Calculated properties

orthorhombic BaSr2LaRuZnO8 in Amm2, No. 38
functional: PBEsol
remark: doubtful: the cell and its end members may not have kept one structure
E_mix (ref. Sr3LaRuZnO8 and Ba3LaRuZnO8, both Amm2): 4.090 meV atom⁻¹